First-principles data

Si: silicon with 1 Ge and 1 P added, and 3 Si removed, in charge state −2, structure 3212ea by PBEsol -> E_rel (start = 0) -0.72 eV